Simulation summary

At the ωB97M-V/SMD//B3LYP-D4 level, Al-O bond breaking by Cl⁻(aq) in Al2O3 modeled as an Al(OH)2(H2O)-OAl(OH)2(H2O) cluster (3 further explicit waters, etchant at 1 mol/L, a path on which the metal first binds the new group) (remark: this method missed its lab check; the metal has fewer neighbors than in many solids, so may react far more easily than its film; the metal may hold too few waters; ωB97M-V's barriers on metals are below measured ones; forms with a further bridge, which can be much lower, were left out) shows a ΔG‡ at 25 °C (maximum rise in G from the reactants or any prior minimum) of 42.0 kJ/mol and a lg(k/s⁻¹) per bond from Eyring theory at 25 °C and c(etchant) = 1 mol/L of 5.4.
At the LC-ωPBE-D3(BJ)/SMD//B3LYP-D4 level, the aqueous cleavage of the B-O bond of [B(OH)F2-OSiH3]⁻ (a cluster model of borosilicate glass) by acid hydrolysis with H3O⁺ (3 further explicit waters, etchant at 1 mol/L, dissociative path) (remark: this method missed its lab check; rough, as its top isn't a saddle) shows a ΔG‡ at 25 °C (maximum rise in G from the reactants or any prior minimum) of 64.5 kJ/mol and a lg(k/s⁻¹) per bond from Eyring theory at 25 °C and c(etchant) = 1 mol/L of 1.5.
According to r2SCAN-D4/SMD//B3LYP-D4, Si–C bond scission by water in the low-k SiOCH cluster model Si(CH3)3–CH3 under aqueous conditions (3 further explicit waters, in pure water, dissociative path) (remark: this method missed its lab check) has a ΔG‡ at 25 °C (maximum rise in G from the reactants or any prior minimum) of 202.7 kJ/mol and a log10 of the reaction rate per bond in 1/s from the Eyring equation for pure water at 25 °C of -22.7.
At the LC-ωPBE-D3(BJ)/SMD//B3LYP-D4 level, the aqueous cleavage of the Si-Si bond of SiH(OH)2-SiH3 (a cluster model of silicon) by HF (3 further explicit waters, etchant at 1 mol/L, an alternative to the lowest path found, associative path) (remark: this method missed its lab check) shows a ΔG‡ at 25 °C (maximum rise in G from the reactants or any prior minimum) of 94.3 kJ/mol.
According to PBE0-D3(BJ)/SMD//B3LYP-D4, the aqueous cleavage of the P-O bond of PO(OH)2-OSi(OH)3 (a cluster model of phosphosilicate glass) by water (3 further explicit waters, in pure water, associative path) (remark: this method missed its lab check) has a ΔG‡ at 25 °C (maximum rise in G from the reactants or any prior minimum) of 139.3 kJ/mol and a log10 of the reaction rate per bond in 1/s from the Eyring equation for pure water at 25 °C of -11.6.
At the ωB97M-V/C-PCM//B3LYP-D4 level, the acetic acid-assisted cleavage of the Si-Si bond in the Si model cluster Si(SiH3)(OH)2-SiH3 by HF in water (3 further explicit waters, etchant at 1 mol/L, its parts already together, an alternative to the lowest path found, associative path) (remark: this method missed its lab check) shows a ΔG‡ at 25 °C (maximum rise in G from the reactants or any prior minimum) of 86.7 kJ/mol.
At the PBE0-D3(BJ)/SMD//B3LYP-D4 level, Ge–Ge scission by HF in aqueous media (germanium modeled as the Ge(GeH3)2F–GeH3 cluster) (3 further explicit waters, etchant at 1 mol/L, direct path with no adduct) (remark: this method missed its lab check; ωB97M-V's barriers for Ge and SiGe are far above those from measured etch rates) shows a ΔG‡ at 25 °C (maximum rise in G from the reactants or any prior minimum) of 152.2 kJ/mol and a lg(k/s⁻¹) per bond from Eyring theory at 25 °C and c(etchant) = 1 mol/L of -13.9.
At the PBE0-D3(BJ)/SMD//B3LYP-D4 level, water-induced V–O bond scission in aqueous VO(OH)2-OVO(OH)2 (a molecular model of V2O5) (3 further explicit waters, in pure water, hydrolysis) (remark: this method missed its lab check; the metal has fewer neighbors than in many solids, so may react far more easily than its film; the metal may hold too few waters; ωB97M-V's barriers on metals are below measured ones; forms with a further bridge, which can be much lower, were left out) shows a ΔG‡ at 25 °C (maximum rise in G from the reactants or any prior minimum) of 64.1 kJ/mol and a log10 of the reaction rate per bond in 1/s from the Eyring equation for pure water at 25 °C of 1.6.
At the LC-ωPBE-D3(BJ)/SMD//B3LYP-D4 level, the aqueous oxidation of the Ge-Ge bond of Ge(GeH3)F2-GeH3 (a cluster model of germanium) by HO2⁻ (3 further explicit waters, etchant at 1 mol/L, multistep oxidation) (remark: this method missed its lab check; ωB97M-V's barriers for Ge and SiGe are far above those from measured etch rates) shows an activation free energy at 25 °C (largest rise from the reactants or any earlier minimum, on or off the pathway) of 109.9 kJ/mol and a lg(k/s⁻¹) per bond from Eyring theory at 25 °C and c(etchant) = 1 mol/L of -6.5.
At the PBE0-D3(BJ)/SMD//B3LYP-D4 level, the aqueous Si(OH)3-OGe(OH)3 + HF reaction (Si–O cleavage, SiGe oxide cluster model) (3 further explicit waters, etchant at 1 mol/L, associative path) (remark: this method missed its lab check) shows a ΔG‡ at 25 °C (maximum rise in G from the reactants or any prior minimum) of 48.8 kJ/mol and a lg(k/s⁻¹) per bond from Eyring theory at 25 °C and c(etchant) = 1 mol/L of 4.2.
According to r2SCAN-D4/SMD//B3LYP-D4, OH⁻-induced splitting of GeHF2-SiH3 (SiGe model cluster) at its Ge–Si bond under aqueous conditions (3 further explicit waters, etchant at 1 mol/L, associative path) (remark: this method missed its lab check; rough, as its top isn't a saddle; ωB97M-V's barriers for Ge and SiGe are far above those from measured etch rates) has a ΔG‡ at 25 °C (maximum rise in G from the reactants or any prior minimum) of 129.4 kJ/mol and a lg(k/s⁻¹) per bond from Eyring theory at 25 °C and c(etchant) = 1 mol/L of -9.9.
According to PBE0-D3(BJ)/SMD//B3LYP-D4, peracetic acid (PAA) oxidation of the Si–Si bond of the Si model cluster Si(SiH3)2(OH)–SiH3 in aqueous solution (3 further explicit waters, etchant at 1 mol/L, an alternative to the lowest path found, one-step oxidation) (remark: this method missed its lab check) has a ΔG‡ at 25 °C (maximum rise in G from the reactants or any prior minimum) of 84.9 kJ/mol.